Computed values

trinickel nitride (space group P6₃22), (11-20) slab, 11.4-Å-thick slab
functional: DFT-PBEsol
electronic density of states near the Fermi level (within about 0.2 eV): 0.713 states/eV per atom

intermetallic Au₈Sn (space group I4/mmm), (100) slab, 8.8-Å-thick slab
functional: DFT (LDA)
remark: doubtful: it includes the strain energy of another functional's geometry
surface energy σ: 1.7 J m-2

Sr2Sn2Bi (space group Cmmm), (110) surface, 4.4 Å film
functional: DFT-r2SCAN
computed bandgap: 0.0 eV

intermetallic MgHfNiZn (space group F-43m), (110) slab, 11.1-Å-thick slab
functional: DFT-r2SCAN
electronic density of states near the Fermi level (within about 0.2 eV): 0.523 states/eV per atom

MgHg₃Se₂Te₂ (space group Pmm2), Ga incorporated on the Hg sublattice (Ga_Hg) (next to 2 Se and 2 Te), on 1 of 12 sublattice sites
functional: DFT-r2SCAN
energy of substitution: -0.2 eV

intermetallic LaTa₂Ru₃ (space group P4/mmm), (110) slab, 4.4-Å-thick slab
functional: DFT-PBEsol
remark: doubtful
electronic density of states near the Fermi level (within about 0.2 eV): 0.802 states/eV per atom

intermetallic TaTiCo₄Al₁₀ (space group C2/m)
functional: DFT-r2SCAN
average nearest-neighbor distance around Ti (CN = 12): 2.691 Å
average nearest-neighbor distance around Ta (CN = 12): 2.700 Å

Pt₅PdTe₄S₈ (space group P1)
functional: rev-vdW-DF2
volume per atom: 21 A^3/atom

tetragonal YC2 (space group I4/mmm)
functional: LDA+U+SOC
electronic density of states near the Fermi level (within about 0.4 eV): 0.257 states/eV per atom

Na3AlF6 (space group P21/c), Ge substituting for Al, 1 in 4
functional: DFT-HSE06
lattice constant a: 5.447 Å
lattice parameter b: 5.670 Å
lattice constant c: 9.560 Å
doped-site bond distance d_avg, averaged over the 6 nearest neighbours: 1.979 Å
relative change in mean atomic volume: 2.788 %

AuAg2In (space group P-3m1), (10-10) surface, 13.1 Å film
functional: DFT-PBEsol
work function: 4.4 eV

Hf₂TaSe₃Te₃ (space group Cm)
functional: r2SCAN+D3(BJ)
ΔH_f: -1.0 eV per atom